Simulation summary

Formula & Symmetry & System & Method & Remark & Result \\
\hline
the gas-phase dissociation NiCl2(NMe3) → NiCl(NMe3) + Cl & - & - & B2GP-PLYP-D3(BJ)//ωB97X-D3(BJ) & not checked against measurements & D_0 2.89 eV \\
beta-silicon nitride & - & oxygen–oxygen complex ($\mathrm{O_{i}}$–$\mathrm{O_{i}}$), charge -1, C1 symmetry, local vibrational mode: the only one, mainly a stretch of N-N & r2SCAN & - & harmonic ¹⁴N → ¹⁵N isotope shift for the defect N atom -23.1 1/cm; ¹⁴N → ¹⁵N isotope shift of the harmonic frequency for an N atom 1.37 Å from the defect N atom -15.5 1/cm \\
protolytic equilibrium [CrO$_2$Cl(OH)] ⇌ [CrO$_3$Cl]⁻ + H⁺ in aqueous medium & - & - & DLPNO-CCSD(T)/CBS//B3LYP-D4 plus ωB97M-V/SMD solvation with no outer waters and a literature proton hydration energy & the same calculation in ωB97M-V/SMD missed its lab check; the method's mean absolute error on like measurements is 4.4 log units; a large T1 diagnostic & negative base-10 logarithm of the acid dissociation constant at 25 °C -9.6 \\
subsurface interstitial P under the Si-terminated C54-TiSi2(111) surface & - & axes a < b < c, 1.5 P atoms/nm², most stable site 2.15 to 4.3 Å deep & r²SCAN+rVV10 on rescaled rev-vdW-DF2 geometries & the same calculation in rev-vdW-DF2 missed its lab check on pure metals; the clean surface is partly reconstructed; metastable, as a structure with a displaced host atom lies over 1 eV lower & P absorption energy E$_{abs}$ referenced to gas-phase PH$_3$ − 3/2 H$_2$ (negative values are exothermic) 2.66 eV; relative energy vs. surface P 3.41 eV \\
amorphous 1:4:1 indium-gallium-zinc oxide & - & O atom (bonded to 3 Ga; 3.35 Å from the defect) at an O vacancy (charge +2; the missing O was bonded to 3 Ga; nearest metals Ga at 2.0 Å, Ga at 2.1 Å, Ga at 2.2 Å, Ga at 2.9 Å and Ga at 3.5 Å) & HSE06 on r²SCAN geometries & such values missed their lab check; a learned potential made the glass; includes a lasting rearrangement of the glass & ¹⁷O NMR quadrupolar coupling parameter C_Q 4.08 MHz \\
Pd on Mo's site in free-standing monolayer 2H-MoTe2 & - & - & HSE06 & such values missed their lab check & E(+2/+1) - E$_{VBM}$ -0.28 eV; E$_{CBM}$ - E(+2/+1) 1.85 eV; ε(+2/+1) − E$_{vac}$ -5.50 eV; E(+1/0) - E$_{VBM}$ 0.29 eV; donor ionization energy (+1/0) 1.28 eV; ε(+1/0) − E$_{vac}$ -4.93 eV \\
hydroxylated hexagonal La$_2$O$_3$(0001) surface with 10.0 OH/nm² & - & reaction O-H* + Hf(NEtMe)4 → O-Hf(NEtMe)3* + HNEtMe (first ligand exchange), 1.20 nm² supercell & transition-state theory on rev-vdW-DF2//r²SCAN+rVV10 & r2SCAN+rVV10 missed its lab check on barriers; crowded by its periodic images & base-10 logarithm of the rate constant (s⁻¹) at 100 °C, with the adsorbed state as the initial state 10.7; base-10 logarithm of the rate constant (s⁻¹) at 200 °C, with the adsorbed state as the initial state 11.1; base-10 logarithm of the rate constant (s⁻¹) at 300 °C, with the adsorbed state as the initial state 11.4; base-10 logarithm of the rate constant (s⁻¹) at 400 °C, with the adsorbed state as the initial state 11.6 \\
the reaction HCO* → CO* + H* on Al-terminated γ-TiAl(110) & - & - & RPBE//rev-vdW-DF2 & not checked against measurements & energy change of the surface reaction, each species adsorbed on its own -0.27 eV \\
amorphous HfO$_2$ surface bearing 6.7 OH groups per nm² & - & reaction C4H4N* + H2O → pyrrole + OH* at a full inhibitor layer of pyrrole (bound by pyrrole + OH* → C4H4N* + H2O; 3.3 per nm²), cell footprint 1.19 nm², gas pressure set to 10 Pa & transition-state theory on r²SCAN+rVV10 & this method missed its lab check on layers' densities and losses; one patch of a glass that a learned potential made & Arrhenius activation energy for desorption of the gaseous product at 250 °C 0.83 eV; log10(A$_{des}$ / s⁻¹) for the gaseous product at 250 °C 16.6; 250 °C desorption rate constant of the gaseous product, as log10(k/s⁻¹) 8.7 \\
Pd (palladium) & Fm$\bar{3}$m & migration of the chlorine interstitial, at the top of the highest barrier on the 3D diffusion pathway, 7 Pd neighboring Cl & r2SCAN & run without spin, though r2SCAN would give the crystal moments; rough, from a coarse k-mesh & relaxation volume 25.9 Å³ \\
H-terminated Si(100)-(2×1) (one H per dimer atom) & - & band of the scissor of CH2 bonded to C and Si (one mode per cell) at the reacting site after the step Si-H* + Si(nPr)Cl3 → Si-Si(nPr)Cl2* + HCl, 1.2 nm² surface cell & r²SCAN+rVV10 & not checked against measurements; this method's intensities are noisy on Si and Ge, and weak ones by twofold or more; the product may have lower forms & infrared intensity I$_⊥$ (per cell, field perpendicular to the surface plane) 2.0 km/mol \\
bare anatase TiO2(101) & - & ordered monolayer of the thiol C12H10S (R-SH → RS* + H*, R = biphenyl-4-yl, H* on a surface anion), 2.58 molecules per nm², 1 per cell & rev-vdW-DF2 & this kind of calculation missed its lab check; such changes were mostly too negative & work function shift ΔΦ on coating (vacuum-level step, excluding band bending) -0.42 eV \\